{"compound": "α-quartz SiO2", "space_group": "P3221", "system": "C on Si's site next to interstitial H, net spin 0 μB at charge +1 and 1 μB at charge 0, in a metastable form at charge +1", "method": "DD-r²SCAN", "remark": "it has rearranged away from the named sites; one charge is never the lowest (negative U); one vibration describes it poorly; such barriers missed their lab check, and real ones can be far lower", "classical capture barrier from the configuration-coordinate curves (hole capture at charge 0) [eV]": 2.47, "Marcus capture barrier (hole capture at charge 0) [eV]": 1.47}
{"compound": "CO adsorption on the pristine 2×1 diamond(100) surface with symmetric dimers", "system": "0.99 intact molecules per nm²", "method": "rev-vdW-DF2//r²SCAN+rVV10", "remark": "the same calculation in r2SCAN+rVV10 missed its lab check", "adsorption energy (negative if bound) [eV]": -1.35}
{"compound": "amorphous indium gallium zinc oxide with an atomic ratio of In:Ga:Zn = 2:1:2", "system": "O atom (bonded to 2 In, 1 Ga and 1 Zn; 2.76 Å from the defect) at interstitial H (charge -1; as a hydroxyl; nearest metals Zn at 2.6 Å, Zn at 2.7 Å, In at 2.7 Å, Ga at 3.0 Å and Zn at 3.2 Å)", "method": "r2SCAN meta-GGA", "remark": "such values missed their lab check; a learned potential made the glass; it may ionize in a larger cell; metals trap two of the electrons, and in HSE06 such forms are almost never as stable as charge +1; includes a lasting rearrangement of the glass", "quadrupole coupling C_Q of ¹⁷O [MHz]": 2.25, "field-gradient asymmetry η": 0.51}
{"compound": "amorphous In-Ga oxide (In:Ga = 1:2)", "system": "Ga atom (bonded to 5 O; to 4 O without the defect; 3.84 Å from the defect) at interstitial H (charge -1; as a hydroxyl; nearest metals Ga at 2.4 Å, In at 2.8 Å, Ga at 2.9 Å, Ga at 3.1 Å and Ga at 3.4 Å)", "method": "HSE06 on r²SCAN geometries", "remark": "such values missed their lab check; a learned potential made the glass; metals trap two of the electrons, and in HSE06 such forms are almost never as stable as charge +1", "quadrupole coupling C_Q of ⁷¹Ga [MHz]": -28.3}